DFT results

| formula | system | functional | remark | result |
|---|---|---|---|---|
| ZrO2 (polar orthorhombic Pca2₁) doped with Cr on 12.5% of the cation sublattice and charge-balanced by vacancies on 3.12% of O sites | stress-free, one quasi-random Zr28Cr4O62 cell | r²SCAN+rVV10 | - | average low-frequency dielectric constant at constant strain 24.6; static k value along the long a-axis at fixed strain 21.4; strain-clamped static dielectric constant εbb 24.8; εc at fixed strain (static, polar axis) 27.6 |
| tetragonal P42/nmc HfO2 with Al and Ta substituting 12.5% and 12.5% of the cations, respectively | stress-free, one quasi-random Hf24Al4Ta4O64 cell | DFT (LDA) | the same calculation in r2SCAN+rVV10 missed its lab check; the tetragonal cell is distorted, and is tetragonal only on average | average low-frequency dielectric constant at constant strain 24.8; lowest principal static dielectric constant at constant strain 16.9; intermediate principal low-frequency dielectric constant at constant strain, ionic plus electronic 25.1; largest principal static dielectric constant at fixed strain 32.4 |
| polar orthorhombic Hf0.5Zr0.5O2 doped with 3.12% Ca (cation-site basis) with both compensating (1.56%) and uncompensated (3.12%) vacancies on the O sites | stress-free, one quasi-random Zr16Hf15CaO61 cell | hybrid DFT (HSE06) | not checked against measurements | average low-frequency dielectric constant at constant strain 23.5; tr(ε∞)/3 4.87; static k value along the long a-axis at fixed strain 20.2; strain-clamped static dielectric constant εbb 24.8; εc at fixed strain (static, polar axis) 25.6 |
| Sn-doped polar orthorhombic ZrO2 (Pca2₁) with Sn on 12.5% of cation sites | stress-free, one quasi-random Zr28Sn4O64 cell | DFT (LDA) | - | average low-frequency dielectric constant at constant strain 24.3; static k value along the long a-axis at fixed strain 20.4; strain-clamped static dielectric constant εbb 25.8; εc at fixed strain (static, polar axis) 26.6 |
| m-HfO2 (P21/c) | clamped to the polar phase's (001) plane at -3% biaxial strain, in its own lowest orientation | r²SCAN+rVV10 | not checked against measurements | average low-frequency dielectric constant at constant strain 16.3; static permittivity normal to the film at fixed strain, with its long axis along the film's normal and its twofold axis in the film's plane 14.2; tr(ε∞)/3 4.63; lowest principal static dielectric constant at constant strain 13.8; intermediate principal low-frequency dielectric constant at constant strain, ionic plus electronic 17.0; largest principal static dielectric constant at fixed strain 18.1 |
| P42/nmc tetragonal Hf0.5Zr0.5O2, Ca on 3.12% of cation sites, compensating O vacancies on 1.56% of O sites | clamped to the polar phase's (111) plane at -1% biaxial strain, in its own lowest orientation, one quasi-random Zr16Hf15CaO63 cell | r²SCAN+rVV10 | this method missed its lab check; the tetragonal cell is distorted, and is tetragonal only on average | average low-frequency dielectric constant at constant strain 30.8; zero-frequency out-of-plane permittivity, strain-clamped, with the fourfold axis roughly 55° from the film normal 29.4; lowest principal static dielectric constant at constant strain 21.5; intermediate principal low-frequency dielectric constant at constant strain, ionic plus electronic 32.1; largest principal static dielectric constant at fixed strain 38.8 |
| monoclinic ZrO2, space group P21/c, doped with gallium (6.25% of cation sites) and containing 1.56% compensating oxygen vacancies | clamped to the polar phase's (001) plane at +2% biaxial strain, in its own lowest orientation, one quasi-random Zr30Ga2O63 cell | r²SCAN+rVV10 | not checked against measurements | average low-frequency dielectric constant at constant strain 19.4; static out-of-plane κ at fixed strain, long and twofold axes in the film plane 21.8; tr(ε∞)/3 4.79; lowest principal static dielectric constant at constant strain 16.5; intermediate principal low-frequency dielectric constant at constant strain, ionic plus electronic 19.8; largest principal static dielectric constant at fixed strain 22.0 |
| tetragonal (P42/nmc) Hf0.75Zr0.25O2 with Ba on 3.12% of the cation sites and compensating vacancies on 1.56% of the O sites | stress-free, one quasi-random Hf23Zr8BaO63 cell | DFT (PBEsol) | the same calculation in r2SCAN+rVV10 missed its lab check; the tetragonal cell is distorted, and is tetragonal only on average | average low-frequency dielectric constant at constant strain 37.8; lowest principal static dielectric constant at constant strain 30.3; intermediate principal low-frequency dielectric constant at constant strain, ionic plus electronic 33.4; largest principal static dielectric constant at fixed strain 49.8 |
| Hf-alloyed anatase TiO2 with 1 Hf on the Ti sublattice per 8 formula units | (001) film at +2% biaxial strain, space group P2, the ideal anatase cell's axes a ≤ b, single domain at 0 K and fixed strain | DFT (LDA) | the same calculation in r2SCAN+rVV10 missed its lab check; the cell is polar, so this may be a frozen ferroelectric's response | isotropic average of the static dielectric tensor 71.2; static dielectric constant perpendicular to the film 29.3; a-axis static dielectric constant 92.2; b-axis static dielectric constant 92.2; static dielectric constant along c 29.3 |
| rutile TiO2 with 2 Hf for Ti in 8 formula units | one quasi-random cell, stress-free, space group P1, the ideal rutile cell's axes a ≤ b, single domain at 0 K and fixed strain | DFT (PBEsol) | the same calculation in r2SCAN+rVV10 missed its lab check; the cell is polar, so this may be a frozen ferroelectric's response; undoped rutile TiO2 comes out much too soft | isotropic average of the static dielectric tensor 89.2; a-axis static dielectric constant 78.3; b-axis static dielectric constant 88.6; static dielectric constant along c 101 |
| BaSnO3 perovskite | (111) film at -2% biaxial strain, space group C2/c, pseudocubic axes a ≤ b ≤ c, single domain at 0 K and fixed strain | DFT (PBEsol) | not checked against measurements; its symmetry isn't settled | isotropic average of the static dielectric tensor 19.1; static dielectric constant perpendicular to the film 20.3; a-axis static dielectric constant 19.2; b-axis static dielectric constant 19.2; static dielectric constant along c 19.0 |
| 12.5 cat.% Gd + 6.25 cat.% Ti co-doped tetragonal HfO2 (P42/nmc) with compensating O vacancies on 3.12% of O sites | stress-free, one quasi-random Hf26Gd4Ti2O62 cell | DFT (PBEsol) | the same calculation in r2SCAN+rVV10 missed its lab check; the tetragonal cell is distorted, and is tetragonal only on average; nearer to cubic than to tetragonal | average low-frequency dielectric constant at constant strain 24.6; lowest principal static dielectric constant at constant strain 21.6; intermediate principal low-frequency dielectric constant at constant strain, ionic plus electronic 25.3; largest principal static dielectric constant at fixed strain 26.8 |